Computed values

Mg6AuCu (space group P4/mmm) by EAM (force field) => V/N 20.2 Å^3/atom